DFT results

Task: estimate the rev-vdW-DF2 result for subsurface interstitial O under the Si-terminated tetragonal WSi2(112) surface (the most weakly bound atom of an adsorbed layer of 4.8 O atoms/nm² (4 per cell), with the others left on the surface, most stable site up to 2.15 Å deep).
Answer: minimum O–W interatomic distance 2.23 Å